ordered ScTe0.75Se0.25 (Fm-3m, no. 225) by WC (remark: doubtful: it includes the strain energy of another functional's geometry) -> formation energy per atom -1.27 eV atom⁻¹
TaMo2WTe8 (Imm2, no. 44) by rVV10 -> formation energy per atom -0.13 eV atom⁻¹
CaRh2O6 (P-31m, no. 162) by DFT (r2SCAN) -> formation energy per atom -1.36 eV atom⁻¹
LiCd2AlSe4 (I-4, no. 82) by DFT (LDA) -> formation energy per atom -0.81 eV atom⁻¹
LaAu4Ag (F-43m, no. 216) by DFT-PBEsol -> formation energy per atom -0.47 eV atom⁻¹
MoSnSSe3 (Cm) by r2SCAN+rVV10 -> formation energy per atom -0.43 eV atom⁻¹
ordered Na0.25Li0.75O (P-1, no. 2), P-1-type order, 56% pairs of dissimilar atoms by DFT (LDA) (remark: doubtful: it includes the strain energy of another functional's geometry) -> formation energy per atom -1.59 eV atom⁻¹
InGaNSb (P3m1, no. 156) by DFT-PBEsol -> formation energy per atom 0.03 eV atom⁻¹
ordered In1.5Ga2.5C3 (Pm, no. 6) by PET-MAD-S 1.6 (machine-learned potential) -> formation energy per atom 0.67 eV atom⁻¹
TiV2CrN4 (Cmmm, no. 65) by hybrid DFT (HSE06) (remark: doubtful: it includes the strain energy of another functional's geometry) -> formation energy per atom -1.33 eV atom⁻¹
PbZn5S4Se2 (P3m1, no. 156) by DFT-PBEsol -> formation energy per atom -0.66 eV atom⁻¹
WRhCoCu (F-43m, no. 216) by DFT (r2SCAN) -> formation energy per atom 0.08 eV atom⁻¹
CsAgCdS2 (P2/c, no. 13) by DFT-PBEsol (remark: doubtful: it relaxed to a cell whose proportions differ from the given one's by over 8%) -> formation energy per atom -0.70 eV atom⁻¹
LiScSeTe (R3m) by hybrid DFT (HSE06) -> formation energy per atom -1.32 eV atom⁻¹
Sc6Ni2Ga3Sn (I4mm) by MACE-MPA-0 (machine-learned potential) -> formation energy per atom -0.56 eV atom⁻¹
Pb2ZrTiO6 (P4mm, no. 99) by MACE-MPA-0 (machine-learned potential) -> formation energy per atom -2.51 eV atom⁻¹